Task: estimate the r2SCAN result for Ca3In2Ge3O12 (Ia-3d).
Answer: electronic permittivity by r2SCAN 3.50

Q: What does r²SCAN+rVV10 give for CdAlSbS (Cc)?
A: The shear modulus is 23 GPa and the Young's modulus is 61 GPa.

Task: estimate the r2SCAN result for a ScNiB4(211) slab (Pbam) (remark: on (211), with the saddle 0.58 eV below the gas).
Answer: barrier to splitting gaseous H2S in r2SCAN 0.00 eV

Q: What does RPBE give for Zr5BN4 (I4/m)?
A: The adsorption energy of H by RPBE is -0.20 eV.

Q: What does r²SCAN+rVV10 give for Zr3SnC (Cmcm)?
A: The elongation of the equilibrium shape is 1.01, the flatness of the equilibrium shape is 1.152, the share of the equilibrium shape on its main form of face is 31 %, the mean surface energy of the equilibrium shape is 2.01 J/m², the formation energy of a 5 nm particle is -0.516 eV per atom and the sphericity of the equilibrium shape is 0.93.

Task: estimate the HSE06 with spin-orbit coupling result for Ca3Au2Bi2 (Cmmm).
Answer: computed band gap 0.00 eV

Task: estimate the HSE06 result for NaScP2S6 (Fdd2).
Answer: formation energy -0.99 eV/atom

Task: estimate the r2SCAN result for Sc2Fe3Au (R-3m).
Answer: volume 15.8 Å³/atom